Calculated properties

dinickel silicide (Ni2Si) (Pnma, #62), bromine interstitial (Br(i)), most stable site, Br takes a site of Si and pushes that atom out, Br next to 9 Ni and 1 Si, host Si/Ni displaced off the lattice sites by r2SCAN -> net Bader charge of bromine -0.40 e, Bader atomic volume of bromine 15.6 Å3